DFT results

r2SCAN+rVV10 gives VP (10-10) on top of Ba<sub>2</sub>PdF<sub>6</sub> (100) (remark: this method failed a lab check: work of separation) a work of separation of 1.11 J/m².
HSE06 + spin-orbit coupling gives the junction between In<sub>0.1875</sub>Ga<sub>0.8125</sub>As<sub>0.4375</sub>P<sub>0.5625</sub> and AlGaAs (18.75% Al), pseudomorphic on GaAs(110) an electron barrier from the first layer into the second of 0.054 eV, a hole barrier from the first layer into the second of -0.125 eV, a calculated first layer's gap of 1.606 eV and a calculated second layer's gap of 1.534 eV.